Q: What does r2SCAN meta-GGA give for the (110) face of Ga<sub>2</sub>GeO<sub>5</sub> [Pnnm]?
A: The surface energy is 0.64 J/m².

Task: estimate the r2SCAN+rVV10 result for a Ta<sub>2</sub>Se<sub>3</sub>(10-1)/Cu(100) stack, lattice match 3.
Answer: work of separation 1.21 J/m², shortest distance across 2.40 Å and contact potential -0.0102 eV

Task: estimate the r2SCAN+rVV10 with HSE06 band edges result for a CoAl(110) contact on CuBr(110) (remark: this method failed a lab check: a barrier's change between two metals on one substrate).
Answer: electron barrier 1.34 eV and hole barrier 0.852 eV

Task: estimate the r2SCAN+rVV10 with HSE06 band edges result for an YOI/MoSeTe van der Waals heterostructure (remark: this method failed a lab check: barrier for holes).
Answer: hole barrier from the lower sheet into the upper 1.90 eV

Q: What does r2SCAN+rVV10 with HSE06 band edges give for In(001)/1L PbI<sub>2</sub> (remark: this method failed a lab check: a barrier's change between two contacts, against spectra)?
A: The hole barrier is 2.82 eV.

Q: What does r2SCAN+rVV10 with HSE06 band edges give for a SrS(100)/RbH(100) stack?
A: The valence offset (film less substrate) is 0.752 eV and the conduction offset (film less substrate) is 0.267 eV.

Task: estimate the r2SCAN+rVV10 result for a HfSiS(001)/ZnSnSb<sub>2</sub>(110) stack (remark: this method failed a lab check: work of separation).
Answer: work of separation 0.277 J/m²

Q: What does r2SCAN+rVV10 with HSE06 band edges give for P63/mmc MoTe2(0001) on R-3m BaTiF6(11-20)?
A: The valence offset (film less substrate) is 5.45 eV and the conduction offset (film less substrate) is 0.0170 eV.

Task: estimate the r2SCAN with hybrid band edges result for the amorphous Y<sub>0.6</sub>Hf<sub>0.4</sub>O<sub>1.7</sub>/GaN interface (remark: a learned potential made the glass).
Answer: hole barrier 1.15 eV

Q: What does r2SCAN+rVV10 with HSE06 band edges give for a Nb<sub>5</sub>Se<sub>4</sub>(110) contact on rhombohedral Al<sub>2</sub>O<sub>3</sub>(01-12), lattice match 2 (remark: this method failed a lab check: a barrier's change between two metals on one substrate)?
A: The electron barrier is 3.64 eV and the hole barrier is 4.55 eV.

Task: estimate the r2SCAN+rVV10 result for P4/mmm MnIr(110) on P-3m1 Nd2O2S(0001) (remark: this method failed a lab check: work of separation).
Answer: work of separation 1.67 J/m²

Task: estimate the r2SCAN with HSE06 band edges result for Yb3Ge5 on SiGe(001).
Answer: electron barrier 0.407 eV and hole barrier 0.627 eV

Q: What does r2SCAN+rVV10 with HSE06 band edges give for a CuAl(11-2) contact on RbCaF<sub>3</sub>(110) (remark: this method failed a lab check: a barrier's change between two metals on one substrate)?
A: The electron barrier is 1.94 eV and the hole barrier is 6.78 eV.

Task: estimate the r2SCAN with hybrid band edges result for the amorphous La<sub>0.9</sub>Hf<sub>0.1</sub>O<sub>1.55</sub>/4H-SiC interface (remark: a learned potential made the glass).
Answer: hole barrier 1.89 eV

Q: What does r2SCAN+rVV10 give for a B<sub>6</sub>O(0001)/TiO<sub>2</sub>(101) (P4<sub>2</sub>/mnm) stack?
A: The work of separation is 3.46 J/m², the shortest distance across is 1.41 Å and the interface dipole is 0.364 eV.

Task: estimate the r2SCAN+rVV10 with HSE06 band edges result for a Bi<sub>2</sub>O<sub>3</sub>(11-1)/YOF(0001) stack.
Answer: valence offset (film less substrate) 1.34 eV and conduction offset (film less substrate) -2.26 eV

Q: What does r2SCAN with HSE06 band edges give for Mo<sub>3</sub>Hf on amorphous SiO<sub>2</sub> (remark: a learned potential made the glass; doubtful)?
A: The hole barrier is 5.31 eV.

Task: estimate the r2SCAN+rVV10 result for a MoP(0001)/CaIn<sub>2</sub>P<sub>2</sub>(0001) stack.
Answer: shortest distance across 2.66 Å and interface dipole -0.174 eV

Task: estimate the r2SCAN+rVV10 result for Ag(001)/TaN-terminated ε-TaN-structured TaN(0001).
Answer: work of separation 1.57 J/m², work of adhesion (at most twice the metal's surface energy) 1.57 J/m², contact angle 77.6 degrees and spacing 2.34 Å

Task: estimate the G₀W₀@r2SCAN, before the exciton result for Y<sub>3</sub>InO<sub>6</sub> [Ia-3].
Answer: theoretical band gap by G0W0, before the exciton 4.49 eV

Task: estimate the r2SCAN+rVV10 with HSE06 band edges result for an Ag(111) contact on NaBiO<sub>3</sub>(0001) (remark: this method failed a lab check: a barrier's change between two metals on one substrate).
Answer: electron barrier -0.271 eV and hole barrier 2.91 eV

Q: What does r2SCAN with HSE06 band edges give for a HfSi/Ge(110) Schottky contact?
A: The electron barrier is 0.578 eV and the hole barrier is 0.0742 eV.

Task: estimate the HSE06 + SOC result for an In<sub>x</sub>Al<sub>1−x</sub>P (x = 0.0625)/In<sub>x</sub>Ga<sub>1−x</sub>P (x = 0.375) heterostructure (substrate: GaAs<sub>0.375</sub>P<sub>0.625</sub>(001)).
Answer: electron barrier from the first layer into the second 0.518 eV, hole barrier from the first layer into the second -0.612 eV, theoretical first layer's gap 2.18 eV and theoretical second layer's gap 2.09 eV

Task: estimate the r2SCAN+rVV10 result for an YbSi<sub>2</sub>(11-20)/Mg<sub>3</sub>Sb<sub>2</sub>(10-11) stack (remark: this method failed a lab check: work of separation).
Answer: work of separation 0.762 J/m²